Simulation summary

We ran B3LYP-D4/C-PCM with no outer waters on the aqueous species Zr(HPO$_4$)$_2$(OH)(H$_2$O)$_2$⁻ (pentagonal bipyramidal, singlet, ligand bound by 4 phosphoryl O, protonated at phosphoryl O ×2; ligand, in any protonation state: phosphate) and found that its shortest Zr–O bond length to the ligand's phosphoryl O atoms is 2.172 Å, its longest Zr–O(phosphoryl) distance is 2.199 Å, its d(Zr–OH) is 1.969 Å, its shortest Zr–OH2 bond length is 2.269 Å and its longest Zr–water bond distance is 2.346 Å.
When a single Mn adatom at a type-A step edge (square microfacet) of Rh(111) is calculated with transition-state theory on PBEsol (remark: the same calculation in r2SCAN+rVV10 missed its lab check on barriers), the on-terrace surface-diffusion hopping rate per path at 25 °C is 9.8e+09 s⁻¹, the on-terrace surface-diffusion hopping rate per path at 100 °C is 2.9e+10 s⁻¹ and the on-terrace surface-diffusion hopping rate per path at 250 °C is 1e+11 s⁻¹.
When the reaction As-As + HF → As-F + H-As of one molecule with one As-As bond in non-crystalline As$_2$Se$_3$ (reacting bond 2.57 Å long, chosen for a low transition-state energy, attacked atom As bonded to 2 Se and 1 As, leaving atom As bonded to 2 Se and 1 As, angles 93° and 104° to the bond) is calculated with PBE0-D3(BJ) on r²SCAN+rVV10 geometries (remark: barely checked against measurements; a learned potential made the glass; other bonds change too; probably about 0.2 eV too low, to judge by coupled cluster on molecules; the highest of 2 saddles), the reaction barrier measured from the free molecule and the empty glass is 0.94 eV and the reaction barrier measured from the molecule's most stable state beside the bond is 1.20 eV.
When polar orthorhombic (Pca21) HfO2 with La on 3.12% of the cation sites and V on 3.12% of the cation sites (stress-free, one quasi-random Hf30LaVO64 cell, single domain, axis 1 the long one and 3 along the polarization as counted from fluorite) is calculated with HSE06 hybrid DFT (remark: not checked against measurements), the piezoelectric strain coefficient d$_{33}$ is -2.2 pm/V, the piezoelectric strain coefficient d$_{31}$ is -8.9 pm/V, the piezoelectric strain coefficient d$_{32}$ is -0.9 pm/V, the piezoelectric strain coefficient d$_{15}$ is -10.2 pm/V, the piezoelectric strain coefficient d$_{24}$ is 5.7 pm/V and the substrate-clamped piezoelectric response d33,f along c is -4.23 pm/V.